| compound | system | functional | remark | log10(θ) at adsorption-desorption equilibrium for the intact molecule, 250 °C, reactions ignored |
|---|---|---|---|---|
| hydroxylated m-ZrO2(-111) with 4.5 bridging OH/nm² | HfCl4 adsorbed on a full inhibitor layer of bis(dimethylamino)dimethylsilane (bound by SiMe2(NMe2)2 + H* → SiC4H12N* + C2H7N; 2.3 per nm²), less one molecule per cell,, in-plane cell area 1.33 nm², pressure of the gas 10 Pa | transition-state theory on ωB97M-V//r2SCAN+rVV10 | not checked against measurements; with estimated vibrations | 0.0 |